free-standing (001) slab of monoclinic (P21/c) HfO2 with 6 cation layers, 2×1 cell, bare, doped with 1 Si for Hf per 53 Å² cell, dopants in the second cation layer
functional: r2SCAN+rVV10
remark: this method missed its lab check
Si segregation energy relative to the slab centre (negative if favourable): -0.422 eV per Si

gaseous Mo(NH2)⁺, quintet, cation of: amidomolybdenum
functional: ωB97X-D3(BJ)
ZPVE: 0.662 eV

a free-standing (100) film of 6 cation layers cut from antipolar orthorhombic (Pbca) HfO2, indexed on a 10.0 × 5.2 × 5.0 Å cell, with 2 NH3 taken up on each face per 26 Å² cell
functional: one-shot HSE06 on r2SCAN+rVV10 orbitals and geometries
remark: not checked against measurements
surface formation energy (mean of both faces, relative to the crystal and free NH3 at 0 K): 0.83 J/m²
energy with respect to the bulk monoclinic (P21/c) phase and isolated NH3 at 0 K: 283.4 meV per cation
bulk energy of the parent phase with respect to monoclinic P21/c bulk: 56.9 meV per cation
integral adsorption energy per NH3, starting from the uncovered film (negative for exothermic uptake): -0.927 eV

an In dangling bond (backed by two As and one O) near the interface of HfO2 on In-terminated InAs(001), 0.3 Å into the InAs from interface 1, the upper cation-terminated (001) face of InAs against HfO2, total charge 0, reaction: In• + HF → In-F + H
functional: HSE06 hybrid DFT
remark: one path at one site in one model; the released atom ends up bonded, not free; not checked against measurements
TS energy referenced to the separated reactants, neutral dangling bond and gas-phase HF: 0.57 eV
EFS relative to neutral DB + HF(g): -0.28 eV
E(separated products) − E(separated reactants): 1.03 eV

gas-phase electron-impact dissociative ionization e + ZrF(OH)2 → Zr(OH)2⁺ + F + 2e
functional: CCSD(T)//ωB97X-D3(BJ)
remark: not checked against measurements
thermochemical threshold at 0 K: 13.16 eV

Rh3P2 (P-4m2), r2SCAN structure
functional: HSE06 hybrid DFT
remark: the lattice has imaginary phonons at 295 K in one or more functionals
(ρ₀λ)_a, constant mean free path: 16.7 ×10⁻¹⁶ Ω m²
product of bulk resistivity and electron mean free path for current along c, with constant mean free path: 14.6 ×10⁻¹⁶ Ω m²
resistivity × mean free path (constant MFP, based on direction-averaged conductivity): 15.9 ×10⁻¹⁶ Ω m²

gas-phase silylation reaction PtCl2(CO)2 + SiH2Cl2 → Pt(SiHCl2)Cl(CO)2 + HCl
functional: ωB97M-V//ωB97X-D3(BJ)
remark: not checked against measurements
ΔH_rxn at 298 K: -37.8 kJ/mol
molar Gibbs energy change on reaction at 100 °C and a pressure of 1 bar: -33.6 kJ/mol
molar Gibbs energy change on reaction at 200 °C and a pressure of 1 bar: -31.9 kJ/mol
molar Gibbs energy change on reaction at 300 °C and a pressure of 1 bar: -30.2 kJ/mol
molar Gibbs energy change on reaction at 400 °C and a pressure of 1 bar: -28.4 kJ/mol

Si(NH2)(OH)2-NH2 + H2O reaction in aqueous solution (Si–N cleavage, silicon nitride cluster model), 3 further explicit waters, in pure water, a second alternative to the lowest path found, associative path
functional: DLPNO-CCSD(T)/CBS//B3LYP-D4 plus ωB97M-V/SMD solvation
remark: this method missed its lab check; ωB97M-V's Si-N barriers are far below those from measured etch rates
Δ‡G at 25 °C (greatest increase from the reactants or any preceding local minimum): 69.1 kJ/mol

Br-adsorbed Mo(110) (θ = 7.2 Br/nm², initially adsorbate-free surface), removal of one surface atom as MoBr4(g), 0.84 nm² surface cell
functional: RPBE//r2SCAN+rVV10
remark: not checked against measurements; an upper bound
lowest removal energy found among the sites, with any ligands supplied by the surface: 6.18 eV

(001)-oriented tetragonal PbZr0.5Ti0.5O3 film (P4mm) sandwiched between shorted oxygen-terminated RuO2(101) electrodes, 11 cation planes thick, ending in PbO, ordered alloy, rutile RuO2 strained to fit the film, single domain
functional: LDA on r2SCAN+rVV10 geometries
remark: the same calculation in HSE06 missed its lab check; the electrode is strained by up to 5.5%; an interface reacted
Schottky barrier for electrons ΦBn (P away from the contact): 1.52 eV
EC − EF at the interface that the polarisation points towards: 0.79 eV
hole Schottky barrier height with polarization pointing away from the interface: 0.83 eV
hole Schottky barrier height with polarization pointing toward the interface: 1.56 eV

titanium trialuminide (I4/mmm), vacancy-assisted Au migration, substitutional on the Al site, paired with an Al vacancy, chemical potentials limited by the elemental phases or spontaneous vacancy formation, competing compounds neglected
functional: optB86b-vdW on r2SCAN geometries
remark: the same calculation in r2SCAN missed its lab check; diffusion in real samples may be far faster
activation energy of diffusion with equilibrium vacancies, Ti-rich: 2.79 eV
activation energy of diffusion with equilibrium vacancies, Al-rich: 3.32 eV

AlMe3 adsorbed on bare amorphous Al2O3, coverage 0.90 per nm², reacted: split into AlC2H6 (on Al and O) and CH3 (on Al), 1 Al-C bond opened
functional: r2SCAN+rVV10
remark: not checked against measurements; one small patch, and a learned potential made the glass; counts from the monomer, though the vapour can be largely dimers; other products may be lower
ΔE_ads, reactive, from the gas phase (exothermic < 0): -3.16 eV